{"compound": "clean copper (111) surface", "system": "reaction [C8H17O3P]H* + HfCp(NMe2)3 → [C8H17O3P]Hf(C5H5)(NMe2)2* + HNMe2 (HfCp(NMe2)3 = (cyclopentadienyl)tris(dimethylamido)hafnium) at a full inhibitor layer of octylphosphonic acid (bound by OctPO3H2 → PC8H18O3* + ½ H2; 5.4 per nm²), A = 1.48 nm² per cell", "method": "r2SCAN+rVV10", "remark": "not checked against measurements; from a constrained structure, not a true saddle", "transition-state energy relative to the separated reactants [eV]": 10.23, "activation energy E_a referenced to the adsorbed state [eV]": 10.79}
{"compound": "clean (100) surface of TiN", "system": "tricarbonyl(trimethylenemethane)ruthenium adsorbed on a full inhibitor layer of 2,2,6,6-tetramethyl-3,5-heptanedione (enol) (bound by Hthd → C11H19O2* + ½ H2; 1.7 per nm²), less one molecule per cell,, 1.78 nm² supercell, gas pressure 10 Pa", "method": "transition-state theory on r2SCAN+rVV10", "remark": "not checked against measurements; its electronic state is in doubt; with estimated vibrations", "common logarithm of the fraction of sites occupied by the intact molecule at equilibrium at 250 °C, disregarding reactions": -1.0}
{"compound": "amorphous Si2N2O with 1.7 NH2, 3.4 OH and 3.4 NH per nm²", "system": "reaction N-H* + Ru(PhEt)(Et-chd) → N-Ru(Et-chd)(PhEt·H)* (Ru(PhEt)(Et-chd) = (1-ethyl-1,4-cyclohexadiene)(ethylbenzene)ruthenium), 1.18 nm² cell, gas at 10 Pa", "method": "transition-state theory on rev-vdW-DF2//r2SCAN+rVV10", "remark": "this method missed its lab check on sticking probabilities; a lower path may exist; crowded by its periodic images; its edge-sharing tetrahedra may be unusually reactive; one patch of a glass that a learned potential made; the slab has a lower form; with estimated vibrations", "log10 k_fwd (k_fwd in s⁻¹, adsorbed reactant) at 250 °C": -6.7}
{"compound": "clean ruthenium (0001) surface", "system": "reaction Ir(MeCp)(chd) → C12H14Ir* + H* (by C-H scission; Ir(MeCp)(chd) = (1,3-cyclohexadiene)(methylcyclopentadienyl)iridium), A = 1.01 nm² per cell", "method": "r2SCAN+rVV10", "remark": "this method missed its lab check on barriers; a higher saddle may lie on the way; crowded by its periodic images; the adsorbed molecule has a nearly broken bond", "activation energy E_a referenced to the adsorbed state [eV]": 1.14}
{"compound": "methylated amorphous SiO2 (a model of SiOCH), with 2.8 Si-CH3 and 1.4 OH per nm², carrying the product of Mo(CO)6 → Mo(CO)5* + CO", "system": "reaction Mo(CO)5* + H2 → Mo(CO)4(H2)* + CO, A = 1.45 nm² per cell", "method": "rev-vdW-DF2//r2SCAN+rVV10", "remark": "not checked against measurements; one patch of a glass that a learned potential made; the ligand could probably leave far faster unaided; the slab may have a lower form", "activation energy E_a referenced to the adsorbed state [eV]": 1.39, "transition-state energy relative to the separated reactants [eV]": 1.29}
{"compound": "bare W(110)", "system": "reaction C9H13O3Si* + H2 → SiPh(OMe)3 + H* at a full inhibitor layer of trimethoxy(phenyl)silane (bound by SiPh(OMe)3 → SiC9H13O3* + ½ H2; 1.3 per nm²), 1.48 nm² cell, gas at 10 Pa", "method": "transition-state theory on optB88-vdW//r2SCAN+rVV10", "remark": "r2SCAN+rVV10 missed its lab check on layers' densities and losses; some of the layer's molecules broke further as it was packed", "Arrhenius activation energy of the reaction from the adsorbed state at 250 °C [eV]": 0.52, "log10 k_fwd (k_fwd in s⁻¹, adsorbed reactant) at 250 °C": 6.6, "lg(k_rev/s⁻¹), T = 250 °C": -0.8, "E_a for desorption of the gaseous product (Arrhenius, 250 °C) [eV]": 3.36, "log10 k_des (k_des in s⁻¹) for the gaseous product at 250 °C": -9.8, "log10 of the reactive sticking coefficient at 250 °C": -15.1}
{"compound": "Mo(cht)(CO)2*-decorated amorphous HfO2 (6.7 OH per nm²), made by Mo(cht)(CO)3 → Mo(cht)(CO)2* + CO", "system": "reaction Mo(cht)(CO)2* + H2 → Mo(cht)(CO)2(H2) (which leaves the surface), 1.19 nm² supercell, gas pressure 10 Pa", "method": "transition-state theory on r2SCAN+rVV10", "remark": "not checked against measurements; one patch of a glass that a learned potential made; the precursor's own reaction is doubtful; the reference surface relaxed to a lower form; the surface rearranged as it relaxed", "E_a for desorption of the gaseous product (Arrhenius, 250 °C) [eV]": 0.92, "log10 of the attempt frequency for desorption of the volatile product in s⁻¹ at 250 °C": 17.7, "log10 k_des (k_des in s⁻¹) for the gaseous product at 250 °C": 8.8}
{"compound": "clean molybdenum (110) surface", "system": "reaction Ru(tmm)(CO)3 → Ru(tmm)(CO)2* + CO* (Ru(tmm)(CO)3 = tricarbonyl(trimethylenemethane)ruthenium) at a full inhibitor layer of butanal (bound by butanal → C4H7O* + ½ H2; 5.9 per nm²), less one molecule per cell,, 1.54 nm² supercell, gas pressure 10 Pa", "method": "transition-state theory on rev-vdW-DF2//r2SCAN+rVV10", "remark": "not checked against measurements; from a constrained structure, not a true saddle; the inhibitors move aside, over an unknown barrier; the top may be a constrained point on the way into the layer; the top may be too high; with estimated vibrations", "log10 k_fwd (k_fwd in s⁻¹, adsorbed reactant) at 250 °C": -9.5}
{"compound": "β-Si3N4(0001) with 6.0 Cl and 6.0 NH per nm²", "system": "reaction Ru(dmbd)(CO)3 → Ru(dmbd)(CO)2* + CO (Ru(dmbd)(CO)3 = tricarbonyl(2,3-dimethylbutadiene)ruthenium), 1.50 nm² cell, gas at 10 Pa", "method": "transition-state theory on ωB97M-V//r2SCAN+rVV10", "remark": "r2SCAN+rVV10 missed its lab check on sticking probabilities", "log₁₀ of the net reaction rate per surface site (s⁻¹) at 150 °C, side reactions ignored": -13.0, "log₁₀ of the net reaction rate per surface site (s⁻¹) at 250 °C, side reactions ignored": -10.6, "log₁₀ of the net reaction rate per surface site (s⁻¹) at 350 °C, side reactions ignored": -8.9, "log₁₀ of the net reaction rate per surface site (s⁻¹) at 450 °C, side reactions ignored": -7.7}
{"compound": "amorphous Al2O3 with 7.2 F per nm²", "system": "reaction Hf(NMe2)4 → Hf(NMe2)3* + NMe2* (Hf(NMe2)4 = tetrakis(dimethylamido)hafnium) at a full inhibitor layer of aniline (bound by aniline → aniline*; 0.9 per nm²), 1.11 nm² cell, gas at 10 Pa", "method": "transition-state theory on r2SCAN+rVV10", "remark": "not checked against measurements; from a constrained structure, not a true saddle; in the adsorbed product the ligand only bridges to the surface; no saddle was found; one patch of a glass that a learned potential made; the product can fall back, so it assumes a further step that takes 1 s; the slab has a lower form; with estimated vibrations", "log₁₀ of the net reaction rate per surface site (s⁻¹) at 150 °C, side reactions ignored": 3.7, "log₁₀ of the net reaction rate per surface site (s⁻¹) at 250 °C, side reactions ignored": 1.1, "log₁₀ of the net reaction rate per surface site (s⁻¹) at 350 °C, side reactions ignored": -1.9}
{"compound": "hydroxylated wurtzite ZnO(0001), with 5.6 bridging OH per nm²", "system": "reaction [C6H6N]* + MoCl5 → Cl* + [C6H6N]MoCl4 at a full inhibitor layer of aniline (bound by aniline + OH* → C6H6N* + H2O; 4.9 per nm²), less one molecule per cell,, 1.44 nm² cell, gas at 10 Pa", "method": "transition-state theory on HSE06-D3(BJ)//r2SCAN+rVV10", "remark": "not checked against measurements; from a constrained structure, not a true saddle; the polar slab has an unscreened field; the reference layer relaxed to a lower form; with estimated vibrations", "log10 of the reactive sticking coefficient at 400 °C": -6.0}
{"compound": "amorphous Ta2O5 with 4.7 OH per nm², carrying the product of O-H* + Ru(dmpd)2 → O-Ru(dmpd)* + Hdmpd", "system": "reaction Ru(dmpd)* + H2 → RuH* + Hdmpd, 1.27 nm² cell", "method": "optB88-vdW//r2SCAN+rVV10", "remark": "not checked against measurements; one patch of a glass that a learned potential made; the precursor's own reaction is doubtful; the reference surface relaxed to a lower form; the saddle covers only part of the step; the slab has a lower form", "activation energy E_a referenced to the adsorbed state [eV]": 0.23, "transition-state energy relative to the separated reactants [eV]": -0.11}